- amorphous indium gallium zinc oxide with an atomic ratio of In:Ga:Zn = 5:1:6, O atom (of a hydroxyl; neighbours Zn at 2.12 Å (which has 4 O), Zn at 2.18 Å (4 O), In at 2.22 Å (5 O); H at 0.972 Å; 0.97 Å from the defect) at interstitial H (charge +1; as a hydroxyl; nearest metals Zn at 2.5 Å, Zn at 2.6 Å, In at 2.7 Å, In at 3.0 Å and Zn at 3.3 Å), convolved with a 1 eV broadening function, energies calibrated on the observed peak of ZnO: r2SCAN with a full core hole (remark: not checked against measurements; a learned potential made the glass) σ_peak (O K-edge absorption, 1st of 2 peaks) 1.38 Mb, oxygen K-edge photoabsorption cross section at peak 2 of 2 0.92 Mb
- amorphous In-Ga-Zn oxide (In:Ga:Zn = 2:1:2), O atom (neighbours Zn at 1.94 Å (which has 4 O), Zn at 2.05 Å (4 O), In at 2.15 Å (6 O), In at 2.21 Å (5 O)), defect-free, quenched sample 4, 1 eV broadening, energy scale calibrated to ZnO's measured peak: LAK with a full core hole on r2SCAN geometries (remark: not checked against measurements; a learned potential made the glass) σ_peak (O K-edge absorption, 1st of 2 peaks) 0.79 Mb, oxygen K-edge photoabsorption cross section at peak 2 of 2 1.07 Mb